First-principles data

1. near-interface V_O–F defect in the o-Hf0.5Zr0.5O2(100)/a-SiO2 stack, 0.3 Å beyond interface 1, inside orthorhombic Hf0.5Zr0.5O2: HSE (remark: one site in one model; not checked against measurements) binding energy (positive if bound) relative to interstitial F 5.9 Å into the amorphous SiO2 (Fermi level at the VBM of orthorhombic Hf0.5Zr0.5O2) 2.99 eV